1. ZrGeO4 (zirconium germanate) (space group Cmmm, orthorhombic): PBE calculated minimum direct band gap 1.339 eV
2. Ga5PAs4 (space group R3m, rhombohedral), (11-20) face, 6.0 Å film: HSE06+D3(BJ) calculated minimum direct band gap 1.216 eV; vs experimental value: bulk GaP0.2As0.8 (alloy, F-43m): band gap = 1.65 eV (300 K, direct, electroreflectance)
3. half-Heusler YAuSn (space group F-43m, cubic), (110) face, 4.7 Å film: HSE06 calculated minimum direct band gap 0.790 eV
4. Bi2SSe2 (space group R-3m, rhombohedral), nanosheet, 1 layer: HSE06 calculated minimum direct band gap 1.791 eV
5. SnPtS4 (space group P2/m, monoclinic), nanosheet, 2 layers: HSE06@PBE calculated minimum direct band gap 2.207 eV
6. MgV2O6 (magnesium metavanadate) (space group C2/m, monoclinic), (110) face, 13.0 Å film: LDA+U calculated minimum direct band gap 2.404 eV
7. wurtzite zinc(II) sulfide, (10-10) face, 6.6 Å film: PBEsol calculated minimum direct band gap 2.376 eV; vs experimental value: bulk ZnS (2H, P63mc): band gap = 3.91 eV (2 K, gap at Gamma)
8. orthorhombic BaBr2 (space group Pnma): PBE0@PBE calculated minimum direct band gap 6.213 eV
9. sinoite (disilicon dinitride oxide), (010) face, 11.1 Å film: HSE06@PBE calculated minimum direct band gap 4.759 eV
10. In2Ga3P5 (space group R3m), (11-20) surface, 5.9 Å film: PBEsol calculated minimum direct band gap 0.647 eV; vs experimental value: Ga0.6In0.4P (alloy, F-43m): optical gap = 1.85 eV (continuous film 3-3.5 nm thick on GaP(111), ion-implanted and annealed, light absorption edge extrapolation)
11. SnGe2SeTe2 (space group Cm), (010) surface, 8.3 Å film: HSE06@PBE (remark: doubtful) calculated minimum direct band gap 1.136 eV
12. ZrSn3S8 (space group P2/m, monoclinic), nanosheet, 1 layer: r²SCAN+D3(BJ) calculated minimum direct band gap 1.580 eV
13. BiSbTe3 (space group R3m), sheet, 1 layer: optB86b-vdW calculated minimum direct band gap 1.035 eV
14. Mo3InTe3 (space group P63/m, hexagonal), (0001) face, 9.2 Å film: HSEsol calculated minimum direct band gap 0.452 eV
15. Cu2GaInO4 (space group P-3m1, trigonal): PBEsol calculated minimum direct band gap 0.981 eV
16. SnSiO4 (space group C2221, orthorhombic), (110) face, 10.2 Å film: HSE06@PBE calculated minimum direct band gap 4.496 eV